Computed values

InGaAl₂N₄ (#112), phosphorus dopant on a nitrogen site, on 1 of 16 sublattice sites
functional: mTASK
calculated largest eigenvalue gap in the neighborhood of the Fermi level: 1.950 eV
calculated gap between the highest occupied and lowest unoccupied levels: 1.950 eV